Calculations on a N vacancy defect complexed with an interstitial H atom (v<sub>N</sub>–H<sub>i</sub>) in GaN (charge +2, C3v symmetry) with HSE06 at r2SCAN's lattice (remark: the H fills the vacancy) yield a ⟨d(H–Ga)⟩ (defect H, 3 neighbors, 72-site cell, 1 k-point) of 2.100 angstrom.